Formula	Symmetry	Functional	ΔE_mix vs. C2/m SnPt2S2Se4 and C2/m SnPt2S2Te4 [meV per atom]
SnPt2S2TeSe3	Cm	HSE06+D3(BJ)	-7.186